Task: estimate the PET-MAD-S 1.6+D3(BJ) (machine-learned potential) result for KN2Nb in #227.
Answer: shear modulus (Hill average) 26.21 GPa, Young's modulus (Hill average) 72.18 GPa, elastic constant C11 114.8 GPa, elastic constant C12 89.08 GPa, elastic constant C44 42.06 GPa and Poisson's ratio (Hill average) 0.377

Q: What does vdW-DF give for BrRhTe in #156?
A: The shear modulus (Hill average) is 12.88 GPa, the Young's modulus (Hill average) is 33.34 GPa, the elastic constant C11 is 79.70 GPa, the elastic constant C12 is 29.00 GPa and the elastic constant C13 is 12.75 GPa.